First-principles data

[GGA-PBEsol] O3-CoNaO2, (0001) biaxial strain, ε = -1% (remark: doubtful): out-of-plane strain normal to (0001) = 0.679 %
[r²SCAN] Ga2Mg3O6 in R3m, #160, (0001) biaxial strain, ε = -1.6%: out-of-plane strain normal to (0001) = 1.202 %
[r²SCAN] CoHfNiSi3 in R3m, #160, (0001) biaxial strain, ε = -1%: out-of-plane strain normal to (0001) = 0.901 %
[r2SCAN+rVV10] F6In2Zr in P-3m1, #164, (0001) biaxial strain, ε = -2.4%: out-of-plane strain normal to (0001) = 2.567 %
[r²SCAN] In6O12W in R-3, #148, (0001) biaxial strain, ε = -3%: out-of-plane strain normal to (0001) = 2.912 %
[r²SCAN] Mg2STe in R3m, +1.5% biaxial strain in the (0001) plane: out-of-plane strain normal to (0001) = -1.052 %
[r²SCAN] Al6As2PSb3 in P3m1, #156, (0001) biaxial strain, ε = -0.75%: out-of-plane strain normal to (0001) = 0.329 %
[HSE] AsInSeZn in R3m, #160, (0001) biaxial strain, ε = +1%: out-of-plane strain normal to (0001) = -0.601 %
[r²SCAN] ScAl3N4 in P3m1, -1% biaxial strain in the (0001) plane: out-of-plane strain normal to (0001) = 0.711 %
[GGA-PBEsol] Fe2Si in P-3m1, #164, (0001) biaxial strain, ε = +1%: out-of-plane strain normal to (0001) = -0.581 %
[r2SCAN+D3(BJ)] HfSe6SnZr in P312, #149, (0001) biaxial strain, ε = -0.5%: out-of-plane strain normal to (0001) = 0.276 %
[r²SCAN] As2Ga5N2Sb in R3m, #160, (0001) biaxial strain, ε = -1%: out-of-plane strain normal to (0001) = 0.433 %
[r²SCAN] Hg4S3Se3Zn2 in P3m1, #156, (0001) biaxial strain, ε = -0.75%: out-of-plane strain normal to (0001) = 0.591 %
[r²SCAN] ordered Si0.5Ge0.5 in R-3m, #166, (0001) biaxial strain, ε = +0.75%: out-of-plane strain normal to (0001) = -0.264 %
[r²SCAN] ordered AlAs0.4P0.6 in R3m, #160, (0001) biaxial strain, ε = -0.75%: out-of-plane strain normal to (0001) = 0.378 %
[r²SCAN] SnGeSi in P-3m1, +1.5% biaxial strain in the (0001) plane: out-of-plane strain normal to (0001) = -0.572 %